DFT results

* tetragonal TaAuPtPd (I-4m2, no. 119): HISS calculated band gap 0.00 eV